| compound | space group | case | theory | remark | isotropic ⁴⁷Ti hyperfine coupling a [MHz] | axial ⁴⁷Ti hyperfine coupling b (A∥ = a + 2b) [MHz] |
|---|---|---|---|---|---|---|
| rutile TiO2 | P42/mnm | Ru on Ti's site, charge +2, spin 1, about C2 symmetry, nucleus: Ti with 6 O at 1.83 to 2.12 Å, 3.04 Å from the atom with the most spin, mean of 2 alike | DD-PBE0 on HSE06 geometries | hardly checked against measurements for such a metal | -5.30 | -0.80 |